DFT results

1. Si2 adsorbed on δ-Ni2Si(100) (b < a < c setting) with Ni termination: rev-vdW-DF2 nearest surface Ni distance from adsorbate Si 2.32 Å, nearest-neighbor distance from adsorbate Si to surface Si 2.60 Å, d(Si–Si) in the adsorbate 2.50 Å
2. cyclo[CH(Si)CHCHCHCH] adsorbed on Ni/Si-terminated NiSi(010) (axes b < a < c): rev-vdW-DF2 nearest surface Ni distance from adsorbate Si 2.29 Å, nearest-neighbor distance from adsorbate Si to surface Si 2.31 Å, nearest surface Ni distance from adsorbate C 2.25 Å, nearest surface Si distance from adsorbate C 1.92 Å, d_Si–C of the adsorbed species 2.03 Å, longest C-C bond length in the adsorbate 1.54 Å